First-principles data

scandium-doped anatase TiO2 (16 f.u. cell, 3 Ti → Sc, 1 additional Sc inserted interstitially), lowest in energy of the arrangements tried, relaxed to σij = 0, P1 space group, ideal anatase frame with a ≤ b, one domain, fixed-strain response at 0 K; DFT (LDA) (remark: the same calculation in r2SCAN+rVV10 missed its lab check; the cell is polar, so this may be a frozen ferroelectric's response); large-signal permittivity along a over ±1 MV/cm: 71.7; field-induced polarization along a at 1 MV/cm (stiffer sense): 5.95 μC/cm²; stored energy density ∫E dP from 0 to 1 MV/cm along a, in the stiffer sense: 2.65 J/cm³; a-axis polarisation induced by a field of 1 MV/cm in the more polarisable sense: 6.56 μC/cm²; Wst (1 MV/cm, E ∥ a, softer sense): 2.75 J/cm³
Ruddlesden-Popper Sr3Ti2O7, (001) film at -0.5% biaxial strain, space group I4/mmm, the ideal Ruddlesden-Popper cell's axes a ≤ b, single domain at 0 K and fixed strain; r2SCAN+rVV10 with PBEsol's Born charges and ε∞ (remark: this method missed its lab check); out-of-plane differential permittivity averaged over fields from −1 to +1 MV/cm: 29.2; P_ind normal to the film (E = 1 MV/cm): 2.50 μC/cm²; energy-storage density W at 1 MV/cm normal to the film: 1.25 J/cm³
(111)-stacked superlattice of perovskite-structured SrTiO3 and SrZrO3, alternating slabs of 3 and 1 cation planes, no applied stress, P-1, pseudocubic basis (a ≤ b ≤ c), constant-strain value for one domain at 0 K; DFT-PBEsol (remark: the same calculation in r2SCAN+rVV10 missed its lab check; omits the quantum motion that keeps real SrTiO3 non-polar); dielectric constant perpendicular to the layers from a finite difference between ±1 MV/cm: 152; out-of-plane ΔP at E = 1 MV/cm: 13.39 μC/cm²; energy stored per unit volume at 1 MV/cm along the layer normal: 6.15 J/cm³
perovskite SrTiO3 with 1 Zn for Ti and 2 Ta for Ti in 4 formula units, lowest arrangement found, stress-free, space group P1, pseudocubic axes a ≤ b ≤ c, single domain at 0 K and fixed strain; DFT-PBEsol (remark: the same calculation in r2SCAN+rVV10 missed its lab check; functionals disagree on whether it's polar; the cell is polar, so this may be a frozen ferroelectric's response; omits the quantum motion that keeps real SrTiO3 non-polar); large-signal permittivity along a over ±1 MV/cm: 125; field-induced polarization along a at 1 MV/cm (stiffer sense): 9.63 μC/cm²; stored energy density ∫E dP from 0 to 1 MV/cm along a, in the stiffer sense: 3.54 J/cm³; a-axis polarisation induced by a field of 1 MV/cm in the more polarisable sense: 12.28 μC/cm²; Wst (1 MV/cm, E ∥ a, softer sense): 3.51 J/cm³
Ca-substituted rutile TiO2 with interstitial hydrogen (8-f.u. supercell, 1 Ca_Ti, 2 H_i), lowest-energy ordering found, stress-free Cm structure, ideal rutile setting with a ≤ b, clamped single-domain response at 0 K; DFT-PBEsol (remark: the same calculation in r2SCAN+rVV10 missed its lab check; undoped rutile TiO2 comes out much too soft); relative permittivity εr in the b direction from the D–E chord between ±1 MV/cm: 77.6; induced polarization along b at 1 MV/cm (stiffer sense): 6.29 μC/cm²; b-axis energy storage density (ESD) at 1 MV/cm in the stiffer sense: 3.05 J/cm³; b-axis polarization induced by a 1 MV/cm field of the softer polarity: 7.28 μC/cm²; energy storage density at 1 MV/cm along b, in the softer direction: 3.68 J/cm³
TiO2 in the rutile structure with Sc on 2 of the Ti sites and 1 O site left vacant in 8 formula units, coherent (101) epitaxy on RuO2, most stable of the configurations tested, P1, ideal rutile setting, single-domain state at 0 K, strain held fixed; DFT-PBEsol (remark: the same calculation in r2SCAN+rVV10 missed its lab check; undoped rutile TiO2 comes out much too soft); out-of-plane differential permittivity averaged over fields from −1 to +1 MV/cm: 44.9; out-of-plane ΔP at 1 MV/cm (stiffer polarity): 3.81 μC/cm²; dielectric energy storage density under 1 MV/cm perpendicular to the film for the stiffer field sign: 1.88 J/cm³
perovskite SrTiO3 with 4 La for Sr and 4 Al for Ti in 8 formula units, one quasi-random cell, stress-free, space group Cc, pseudocubic axes a ≤ b ≤ c, single domain at 0 K and fixed strain; DFT-PBEsol (remark: the same calculation in r2SCAN+rVV10 missed its lab check; omits the quantum motion that keeps real SrTiO3 non-polar); large-signal permittivity along a over ±1 MV/cm: 47.1; field-induced polarization along a at 1 MV/cm (stiffer sense): 4.07 μC/cm²; stored energy density ∫E dP from 0 to 1 MV/cm along a, in the stiffer sense: 2.02 J/cm³; a-axis polarisation induced by a field of 1 MV/cm in the more polarisable sense: 4.10 μC/cm²; Wst (1 MV/cm, E ∥ a, softer sense): 2.04 J/cm³
perovskite SrHfO3 supercell of 8 formula units with 1 Sr replaced by Hf and another 1 Sr removed, lowest arrangement found, stress-free, space group Pmm2, pseudocubic axes a ≤ b ≤ c, single domain at 0 K and fixed strain; r2SCAN+rVV10 with PBEsol's Born charges and ε∞ (remark: not checked against measurements); large-signal permittivity along a over ±1 MV/cm: 30.0; dielectric polarisation induced along a by a 1 MV cm⁻¹ field: 2.57 μC/cm²; stored energy density at 1 MV/cm along a: 1.28 J/cm³
rutile TiO2 with 1 Be for Ti and 2 interstitial H in 8 formula units, lowest arrangement found, stress-free, space group P1, the ideal rutile cell's axes a ≤ b, single domain at 0 K and fixed strain; DFT (LDA) (remark: the same calculation in r2SCAN+rVV10 missed its lab check; the rutile cell is partly reconstructed; the cell is polar, so this may be a frozen ferroelectric's response; undoped rutile TiO2 comes out much too soft); relative permittivity εr in the b direction from the D–E chord between ±1 MV/cm: 65.6; induced polarization along b at 1 MV/cm (stiffer sense): 5.54 μC/cm²; b-axis energy storage density (ESD) at 1 MV/cm in the stiffer sense: 2.74 J/cm³; b-axis polarization induced by a 1 MV/cm field of the softer polarity: 5.90 μC/cm²; energy storage density at 1 MV/cm along b, in the softer direction: 2.99 J/cm³
TiO2 (anatase), (001) thin film, -3% in-plane biaxial strain, I41/amd, ideal anatase setting with a ≤ b, single domain, clamped cell, 0 K; r2SCAN+rVV10 with PBEsol's Born charges and ε∞ (remark: this method missed its lab check); out-of-plane differential permittivity averaged over fields from −1 to +1 MV/cm: 26.6; P_ind normal to the film (E = 1 MV/cm): 2.26 μC/cm²; energy-storage density W at 1 MV/cm normal to the film: 1.10 J/cm³
B1 MgO, stress-free, space group Fm-3m, pseudocubic axes a ≤ b ≤ c, single domain at 0 K and fixed strain; r2SCAN+rVV10 with PBEsol's Born charges and ε∞ (remark: not checked against measurements; r2SCAN+rVV10 misses the rise in permittivity seen in real (Be,Mg)O films); dielectric constant along c between fields of ±1 MV/cm: 9.47; change in c-axis polarization from 0 to 1 MV/cm: 0.75 μC/cm²; stored energy density at 1 MV/cm along the c axis: 0.38 J/cm³
perovskite phase of LaYO3, stress-free Pnma structure, pseudocubic axes a ≤ b ≤ c, single domain, 0 K, constant strain; r2SCAN+rVV10 with PBEsol's Born charges and ε∞ (remark: not checked against measurements); dielectric constant along c between fields of ±1 MV/cm: 55.0; change in c-axis polarization from 0 to 1 MV/cm: 4.78 μC/cm²; stored energy density at 1 MV/cm along the c axis: 2.39 J/cm³
perovskite SrTiO3 with 1 Zr for Ti in 4 formula units, (001) film at -1% biaxial strain, space group P1, pseudocubic axes a ≤ b, single domain at 0 K and fixed strain; DFT-PBEsol (remark: the same calculation in r2SCAN+rVV10 missed its lab check; for one orientation of the dopants; the cell is polar, so this may be a frozen ferroelectric's response; its symmetry isn't settled; omits the quantum motion that keeps real SrTiO3 non-polar); out-of-plane differential permittivity averaged over fields from −1 to +1 MV/cm: 50.9; out-of-plane ΔP at 1 MV/cm (stiffer polarity): 4.41 μC/cm²; dielectric energy storage density under 1 MV/cm perpendicular to the film for the stiffer field sign: 2.23 J/cm³
(V + N)-doped rutile TiO2 (8-f.u. cell, 1 Ti replaced with V, 1 O replaced with N), lowest-energy ordering found, stress-free Cm structure, ideal rutile setting with a ≤ b, clamped single-domain response at 0 K; r2SCAN+rVV10 with PBEsol's Born charges and ε∞ (remark: this method missed its lab check; the cell is polar, so this may be a frozen ferroelectric's response; undoped rutile TiO2 comes out much too soft); dielectric constant along c between fields of ±1 MV/cm: 182; induced dipole moment per unit volume at 1 MV/cm along +c or −c, whichever is dielectrically stiffer: 15.27 μC/cm²; energy storage density at 1 MV/cm in the stiffer direction along the c axis: 7.24 J/cm³; dielectric polarization induced by a c-axis bias of 1 MV/cm of the softer polarity: 16.85 μC/cm²; stored energy density at 1 MV/cm along c (softer field polarity): 8.19 J/cm³
TiO2:Hf (rutile, 1 Hf_Ti in 8 f.u.), film orientation: (001), biaxial strain: 0%, SG: C2/m, axes: ideal rutile cell, a ≤ b, T: 0 K, single domain, constant strain; DFT-PBEsol (remark: the same calculation in r2SCAN+rVV10 missed its lab check; undoped rutile TiO2 comes out much too soft); out-of-plane differential permittivity averaged over fields from −1 to +1 MV/cm: 251; P_ind normal to the film (E = 1 MV/cm): 22.10 μC/cm²; energy-storage density W at 1 MV/cm normal to the film: 9.90 J/cm³
(Ga, Ta) co-doped SrHfO3 perovskite (1 Ga and 1 Ta on Hf sites per 8 f.u.), lowest arrangement found, stress-free, space group P-1, pseudocubic axes a ≤ b ≤ c, single domain at 0 K and fixed strain; DFT (LDA) (remark: not checked against measurements); dielectric constant along c between fields of ±1 MV/cm: 32.5; change in c-axis polarization from 0 to 1 MV/cm: 2.78 μC/cm²; stored energy density at 1 MV/cm along the c axis: 1.39 J/cm³